rev-vdW-DF2 predicts that SiHF2 surface species on a TaSi2(10-12) slab with silicon termination has a d_min(Si–Ta), adsorbate Si to surface Ta of 2.60 Å, a shortest Si_ads–Si_surf distance of 2.79 Å, a d_min(H–Ta), adsorbate H to surface Ta of 1.93 Å, a max. F-Si bond length (adsorbate) of 1.63 Å and a r(Si–H) within the adsorbate of 1.65 Å.